At the DFT-LDA level, ZnHgSSe (P3m1, #156) shows a volume of 23.0 Å^3/atom.